First-principles data

Compound, Space group, Case, Method, Remark, Result
Rb2ZrCl4Br2, C2/m, -, HSE06, -, shortest distance between two atoms 2.462 Å
PdAg₃Pt₈Ge₄, No. 8, -, r2SCAN, -, density 14.91 g/cm³; mean distance to the nearest neighbour 2.498 Å; lattice constant a 8.113 Å; lattice constant b 8.024 Å; lattice constant c 7.808 Å; β of the conventional cell 91.13 °
Ag3Cu, P4/nmm, -, r2SCAN+SOC, doubtful: it includes the strain energy of another functional's geometry, formation energy 0.0 eV per atom
ZnCu₂PdY₄(112̄0) slab, No. 166, 7.3 Å film, SevenNet-l3i5 (machine-learned potential), -, surface energy 0.8 J/m²
Ir₃W(111) slab, No. 221, 8.9 Å film, HSE06, -, density of states within about 0.2 eV of the Fermi level 0.430 states/eV per atom
Hf3P, I-4, "(110) surface, 15.0 Å film", MGGAC, -, theoretical band gap 0.0 eV
Mn3Sb2, R-3m, "(10-11) surface, 17.9 Å film", SevenNet-l3i5 (machine-learned potential), -, surface energy 0.8 J/m²
MnCuTlSe₂, No. 119, "Bi_Mn center, 1 in 5", LDA, not the ground state; doubtful: it includes the strain energy of another functional's geometry, substitution energy 0.6 eV
Al₂Ga₂S₂Te₃Se, No. 1, -, PET-OMAD-S (machine-learned potential), -, shear modulus (Hill average) 17.79 GPa; Young's modulus (Hill average) 43.22 GPa; highest zone-centre vibration of the computed cell 456.0 cm⁻¹; energy of mixing from GaAlSSe2 and GaAlSTe2 in the Cc structure 8.702 meV/atom; Poisson's ratio (Hill average) 0.215; longitudinal speed of sound in a polycrystal 3.327 km/s
Cu₃NiPt(110) slab, No. 44, 6.3 Å film, HSE06, -, theoretical band gap 0.0 eV
Pt₁₃Co₃, No. 38, -, PBEsol, -, density of states within about 0.4 eV of the Fermi level 1.352 states/eV per atom; spin polarisation near the Fermi level -31.21 %; largest spin moment on one atom 2.102 μB
Rh₆BaGe₄, No. 187, "neutral V_Rh center (5-fold site), 33-atom cell, from the pure elements", PBEsol, -, formation energy 1.9 eV
WZrPdSe₆, -, "neutral W_Se center (site 3 of 6) in a sheet, 27-atom cell", r2SCAN+SOC, -, density of states within about 0.4 eV of the Fermi level 0.281 states/eV per atom
ZnSr₃Hg₄O₈, No. 166, -, r2SCAN, -, volume 18 Å³ per atom
B₆P₃AsSb₂, No. 8, "neutral As_B center (next to 1 P), 36-atom cell", r2SCAN, -, largest shift of a host atom 0.476 Å
Al₂In₄P₃As₃, No. 146, -, r2SCAN, -, lattice constant a 7.145 Å; lattice constant c 20.44 Å; density 4.580 g/cm³; mean distance to the nearest neighbour 2.497 Å; mean distance from As to its 4 nearest neighbours 2.569 Å